Calculated properties

- orthorhombic ClO2Rb [Cmcm], under biaxial strain of +0.5% in the (001) plane: r2SCAN+D4 strain energy per atom 0.131 meV/atom, mean in-plane stress σ∥ (positive = tensile) 0.218 GPa
- tetragonal RhVZn [P4/nmm], under biaxial strain of -3% in the (001) plane: vdW-DF3-opt2 strain energy per atom 18.66 meV/atom, mean in-plane stress σ∥ (positive = tensile) -7.167 GPa
- L12 Pd3Sn, under biaxial strain of +3.6% in the (001) plane, other dimensions fixed: GGA-PBEsol strain energy per atom 42.33 meV/atom, mean in-plane stress σ∥ (positive = tensile) 11.27 GPa
- BaRh2Sn [R-3m], +0.75% uniaxial strain along [0001]: PET-OMAD-S (machine-learned potential) strain energy per atom 0.336 meV/atom, σ_uniaxial (tensile > 0) 0.592 GPa
- Cu2ZnSiS4 [Pmn21], +0.75% biaxial strain in the (001) plane: GGA-PBEsol strain energy per atom 1.061 meV/atom, mean in-plane stress σ∥ (positive = tensile) 1.281 GPa
- trigonal CGeSi10 [P3m1], under biaxial strain of +1.5% in the (11-20) plane: MACE-MPA-0 (machine-learned potential) strain energy per atom 4.337 meV/atom, mean in-plane stress σ∥ (positive = tensile) 2.389 GPa
- wurtzite BeO [P63mc], +1% uniaxial strain along [1-100]: CHGNet 0.3.0 (machine-learned potential) strain energy per atom 0.428 meV/atom, σ_uniaxial (tensile > 0) 1.845 GPa
- trigonal S3Se5Sn3Ti [P3m1], +1.6% [1-100] uniaxial strain, lateral dimensions fixed: rVV10 strain energy per atom 1.675 meV/atom, σ_uniaxial (tensile > 0) 1.482 GPa
- rhombohedral BiCl6CsCu2 [R-3], -3% [0001] uniaxial strain, lateral dimensions fixed: DFT-LDA strain energy per atom 2.601 meV/atom, σ_uniaxial (tensile > 0) -0.933 GPa
- rhombohedral BiGaMg2O6 [R3], under biaxial strain of -3% in the (10-10) plane: SevenNet-l3i5 (machine-learned potential) strain energy per atom 16.77 meV/atom, mean in-plane stress σ∥ (positive = tensile) -8.026 GPa
- rhombohedral CF2Sc2 [R-3m], under biaxial strain of +2.25% in the (0001) plane, other dimensions fixed: r2SCAN+D3(BJ) strain energy per atom 12.84 meV/atom, mean in-plane stress σ∥ (positive = tensile) 6.750 GPa
- tetragonal Al5CoY [P4/mmm], ε_[100] = +1%, uniaxial: MACE-MPA-0 (machine-learned potential) strain energy per atom 0.971 meV/atom, σ_uniaxial (tensile > 0) 1.801 GPa
- rhombohedral ClH6IO2 [R3m], under biaxial strain of -3% in the (0001) plane, other dimensions fixed: optB88-vdW (remark: doubtful: it relaxed to a cell whose proportions differ from the given one's by over 8%) strain energy per atom 5.064 meV/atom, mean in-plane stress σ∥ (positive = tensile) -2.200 GPa
- rhombohedral C3Lu2N6 [R32], under biaxial strain of +2.25% in the (10-10) plane, other dimensions fixed: AM05 strain energy per atom 12.43 meV/atom, mean in-plane stress σ∥ (positive = tensile) 5.608 GPa
- rhombohedral CMgN2 [R-3m], ε_[0001] = +3%, uniaxial: PET-MAD-S 1.6 (machine-learned potential) strain energy per atom 9.922 meV/atom, σ_uniaxial (tensile > 0) 9.968 GPa
- SnSi6C [P-42m], +2.4% biaxial strain in the (001) plane: GGA-PBEsol strain energy per atom 8.627 meV/atom, mean in-plane stress σ∥ (positive = tensile) 2.870 GPa